DFT results

Ga$_{4}$BP$_{5}$ in I-4m2 by r²SCAN -> orientationally averaged effective hole mass (harmonic average) 0.240 m0
Sc$_{2}$C$_{3}$N$_{6}$ in C2/m by GGA-PBEsol -> orientationally averaged effective hole mass (harmonic average) 1.117 m0, polycrystalline shear modulus in the Voigt-Reuss-Hill approximation 57.79 GPa, VRH-averaged elastic modulus E 150.3 GPa, VRH Poisson's ratio 0.300, aggregate compressional wave velocity V$_{P}$ 8.268 km/s
Cs$_{2}$Al$_{2}$N$_{2}$S in C2/m by TM (remark: doubtful) -> orientationally averaged effective hole mass (harmonic average) 1.004 m0
NbIO4F2 in P1 by rVV10 -> orientationally averaged effective hole mass (harmonic average) 1.443 m0, polycrystalline shear modulus in the Voigt-Reuss-Hill approximation 25.41 GPa, VRH-averaged elastic modulus E 58.39 GPa, maximum zone-centre phonon frequency ω$_{max}$ of the modelled cell 870.1 cm⁻¹, VRH Poisson's ratio 0.149, aggregate compressional wave velocity V$_{P}$ 3.715 km/s
LaAlSeS in Pm by vdW-DF-C09 (remark: doubtful) -> orientationally averaged effective hole mass (harmonic average) 0.589 m0
KNaYScSe4 in P2/m by GGA-PBEsol -> orientationally averaged effective hole mass (harmonic average) 0.382 m0, polycrystalline shear modulus in the Voigt-Reuss-Hill approximation 25.73 GPa, VRH-averaged elastic modulus E 64.13 GPa, VRH Poisson's ratio 0.246, aggregate compressional wave velocity V$_{P}$ 4.289 km/s
Li$_{2}$MgZnAs$_{2}$ in P-4m2 by LDA+SOC -> orientationally averaged effective hole mass (harmonic average) 0.197 m0
PbRuTeO$_{6}$ in P312 by HISS -> orientationally averaged effective hole mass (harmonic average) 2.186 m0, largest atomic spin magnetic moment 1.377 μ_B
Y$_{4}$Se$_{3}$OF$_{4}$ in I4mm by GGA-PBEsol -> orientationally averaged effective hole mass (harmonic average) 0.570 m0, maximum zone-centre phonon frequency ω$_{max}$ of the modelled cell 608.0 cm⁻¹
CaMg$_{2}$N$_{2}$O$_{8}$ in P-3 by r²SCAN+rVV10 (remark: doubtful) -> orientationally averaged effective hole mass (harmonic average) 3.399 m0
Na$_{2}$InGaS$_{4}$ in I-4 by GGA-PBEsol -> orientationally averaged effective hole mass (harmonic average) 0.636 m0, polycrystalline shear modulus in the Voigt-Reuss-Hill approximation 10.52 GPa, VRH-averaged elastic modulus E 28.44 GPa, elastic constant C$_{11}$ 67.41 GPa, elastic constant C$_{12}$ 28.52 GPa
LiMgP in R-3m by DFT-LDA -> orientationally averaged effective hole mass (harmonic average) 0.421 m0
Mg$_{5}$ZnS$_{2}$Te$_{4}$ in Cm by PBEsol+U -> orientationally averaged effective hole mass (harmonic average) 0.686 m0
Sr2AlNbO6 in P4/mmm by GGA-PBEsol (remark: doubtful) -> orientationally averaged effective hole mass (harmonic average) 1.349 m0
Ba$_{6}$Bi$_{3}$IBr$_{2}$ in C2/m by GGA-PBEsol -> orientationally averaged effective hole mass (harmonic average) 0.420 m0, polycrystalline shear modulus in the Voigt-Reuss-Hill approximation 12.21 GPa, VRH-averaged elastic modulus E 30.78 GPa, VRH Poisson's ratio 0.260, aggregate compressional wave velocity V$_{P}$ 2.580 km/s
Al$_{2}$Ga$_{4}$PAs$_{5}$ in Pmm2 by r²SCAN -> orientationally averaged effective hole mass (harmonic average) 0.192 m0, maximum zone-centre phonon frequency ω$_{max}$ of the modelled cell 413.0 cm⁻¹
Mo$_{3}$S$_{5}$Te in Cm by r²SCAN+D3(BJ) -> orientationally averaged effective hole mass (harmonic average) 0.857 m0, polycrystalline shear modulus in the Voigt-Reuss-Hill approximation 35.97 GPa, VRH-averaged elastic modulus E 87.71 GPa, VRH Poisson's ratio 0.219
Tl$_{3}$VSeS$_{3}$ in R3m by r²SCAN+SOC (remark: doubtful) -> orientationally averaged effective hole mass (harmonic average) 0.894 m0
Sr$_{2}$GeTe$_{2}$F$_{2}$ in P-4m2 by GGA-PBEsol -> orientationally averaged effective hole mass (harmonic average) 0.597 m0
CsAgOsO$_{4}$ in I-4 by SCAN+rVV10 -> orientationally averaged effective hole mass (harmonic average) 2.984 m0
BaRuCdH6 in Cm by rev-vdW-DF2 (remark: doubtful) -> orientationally averaged effective hole mass (harmonic average) 1.721 m0
KIn$_{3}$Br$_{4}$ in Cmmm by r²SCAN+SOC (remark: doubtful) -> orientationally averaged effective hole mass (harmonic average) 0.294 m0
MgY$_{2}$SnN$_{4}$ in I-42m by r²SCAN -> orientationally averaged effective hole mass (harmonic average) 1.783 m0
CaTa$_{2}$O$_{6}$ in C2/m by TASK (remark: doubtful) -> orientationally averaged effective hole mass (harmonic average) 1.425 m0
Ag$_{4}$OSe in P4mm by r²SCAN -> orientationally averaged effective hole mass (harmonic average) 0.513 m0
BeCdSi$_{2}$As$_{4}$ in I-4 by GGA-PBEsol -> orientationally averaged effective hole mass (harmonic average) 0.192 m0, polycrystalline shear modulus in the Voigt-Reuss-Hill approximation 42.48 GPa, VRH-averaged elastic modulus E 106.9 GPa, elastic constant C$_{11}$ 113.6 GPa, elastic constant C$_{12}$ 52.52 GPa
AgGaSe$_{2}$O$_{8}$ in C2/m by r²SCAN+D3(BJ)-ATM (remark: doubtful) -> orientationally averaged effective hole mass (harmonic average) 4.621 m0
Cd$_{6}$HgTe$_{7}$ in R3m by r²SCAN -> orientationally averaged effective hole mass (harmonic average) 0.188 m0
Sr$_{2}$Ca$_{4}$TeSe$_{4}$S in C2 by r²SCAN -> orientationally averaged effective hole mass (harmonic average) 0.486 m0, maximum zone-centre phonon frequency ω$_{max}$ of the modelled cell 229.4 cm⁻¹, ΔE$_{mix}$ vs. C2 Sr$_{2}$Ca$_{4}$TeSe$_{5}$ and C2 Sr$_{2}$Ca$_{4}$TeS$_{5}$ 1.949 meV per atom
Mg$_{2}$GeZn$_{2}$O$_{5}$ in R3m by BEEF-vdW -> orientationally averaged effective hole mass (harmonic average) 3.639 m0
Ti$_{2}$CN$_{4}$ in P-3m1 by r²SCAN -> orientationally averaged effective hole mass (harmonic average) 1.437 m0
Zn$_{2}$SeTe in P3m1 by r²SCAN+D4 -> orientationally averaged effective hole mass (harmonic average) 0.278 m0